ZrO2 with the monoclinic P21/c structure and 6.25% cationic substitution by Si, zero external stress, random alloy modelled by one Zr30Si2O64 SQS | PBEsol (remark: not checked against measurements) | smallest pseudocubic lattice constant: 5.142 Å | intermediate axis length of the pseudocubic unit cell: 5.159 Å | long-axis lattice parameter of the pseudocubic cell: 5.345 Å